formula; system; method; remark; quadrupole coupling C_Q of ¹¹⁵In [MHz]
low-density amorphous InGaZnO4 (5.24 g/cm³); "In atom (bonded to 5 O; 3.72 Å from the defect) at an O vacancy (charge 0; the missing O was bonded to 1 In, 1 Ga and 1 Zn; nearest metals In at 1.4 Å, Ga at 1.4 Å, Zn at 2.6 Å, Zn at 3.4 Å and Zn at 3.5 Å)"; LAK on r²SCAN geometries; "such values missed their lab check, which had only other elements; a learned potential made the glass"; 196